First-principles data

HISS gives a neutral vacant molybdenum site (next to 5 S and 1 Te) in a sheet of Mo₄S₅Se₂Te (36-atom cell) (remark: doubtful) a calculated largest eigenvalue gap in the neighborhood of the Fermi level of 0.776 eV, a calculated gap between the highest occupied and lowest unoccupied levels of 0.776 eV and a total spin moment m_s of the cell of 0.000 μB.
DFT-HSE06 gives a neutral silicon antisite on the germanium site in GeIn₂O₇Si (Cm) (44-atom cell) a calculated largest eigenvalue gap in the neighborhood of the Fermi level of 4.327 eV and a calculated gap between the highest occupied and lowest unoccupied levels of 4.327 eV.
DD-RSH-CAM predicts that a neutral Al-on-Cr antisite (site 2 of 2) in ScCr2AlS6 (R3) (30-atom cell) has a calculated largest eigenvalue gap in the neighborhood of the Fermi level of 1.931 eV, a calculated gap between the highest occupied and lowest unoccupied levels of 1.931 eV, a total spin moment m_s of the cell of 15 μB and a largest atomic spin magnetic moment of 3.046 μB.
DFT-HSE06 predicts that Pd₂Se₃Tl (P-3m1) (remark: doubtful) has a calculated largest eigenvalue gap in the neighborhood of the Fermi level of 0.714 eV and a calculated gap between the highest occupied and lowest unoccupied levels of 0.714 eV.
DFT-HSE06 predicts that scandium replacing aluminum in barium aluminate (P6₃22) (1 in 12) has a calculated largest eigenvalue gap in the neighborhood of the Fermi level of 5.491 eV and a calculated gap between the highest occupied and lowest unoccupied levels of 5.491 eV. In experiments on undoped BaAl2O4 (P63), the band gap is 5.8 eV (approximate).
DFT-r2SCAN gives calcium strontium orthosilicate (P2₁/m) a calculated largest eigenvalue gap in the neighborhood of the Fermi level of 5.357 eV and a calculated gap between the highest occupied and lowest unoccupied levels of 5.357 eV.
r2SCAN+rVV10 gives a neutral lithium interstitial in B₅N₄P (Imm2) (70-atom cell) (remark: doubtful: the cell isn't fully relaxed) a calculated largest eigenvalue gap in the neighborhood of the Fermi level of 0.610 eV and a calculated gap between the highest occupied and lowest unoccupied levels of 0.000 eV.
DFT-HSE06 predicts that AuLa₃S₆ (P-1) has a calculated largest eigenvalue gap in the neighborhood of the Fermi level of 1.685 eV and a calculated gap between the highest occupied and lowest unoccupied levels of 1.685 eV.